Calculated properties

[r2SCAN on r2SCAN+rVV10 geometries] TiN(111) with a complete O monolayer at the would-be N positions and 1/3 ML of H bound to O, C atom (in C5H14AlO; bonded to 3 H and C; one of 2 alike) of reacted AlMe2(OiPr) (turned into C5H14AlO (with H from the slab, on O)), adsorbate coverage of 1.08 per nm² (remark: an idealized termination; other products may be lower; the hole is probably overscreened in this small cell): Bader charge of C with the core hole (hole charge included) = -1.14 e, Bader electron gain ΔN of the adsorbate in response to core ionization (overestimates the transferred charge) = 0.39
[r2SCAN on r2SCAN+rVV10 geometries] adsorbate-free (111) surface of CoSi2 with Si/Co/Si as its top three atomic layers, C atom (bonded to 3 H and N) of intact adsorbed MeNH2, adsorbate coverage of 0.91 per nm²: C Bader charge (ground state) = 0.23 e, Bader charge of C with the core hole (hole charge included) = -0.82 e, Bader electron gain ΔN of the adsorbate in response to core ionization (overestimates the transferred charge) = 0.37
[r2SCAN on r2SCAN+rVV10 geometries] O-precovered Ru(0001) (0.25 ML, hcp sites, 2×2), C atom (in CH3; bonded to 3 H, and to 3 Ru of the surface) of reacted AlMe3 (split into C2H6Al (on O and Ru) and CH3 (on Ru)), adsorbate coverage of 0.99 per nm² (remark: other products may be lower): C Bader charge (ground state) = -0.38 e, Bader charge of C with the core hole (hole charge included) = -1.16 e, Bader electron gain ΔN of the adsorbate in response to core ionization (overestimates the transferred charge) = 0.71
[r2SCAN on r2SCAN+rVV10 geometries] dried amorphous SiO2, with strained, exposed Si and 1.4 free OH per nm², C atom (in C3H8N; bonded to 3 H and N) of reacted Zr(NEtMe)4 (split into C9H24N3Zr (on O and Si) and C3H8N (on Si)), coverage 0.69 per nm² (remark: one small patch, and a learned potential made the glass; the surface is metastable, as it has a lower form; other products may be lower): C Bader charge (ground state) = 0.39 e, Bader charge of C with the core hole (hole charge included) = -0.76 e, Bader electron gain ΔN of the adsorbate in response to core ionization (overestimates the transferred charge) = 0.04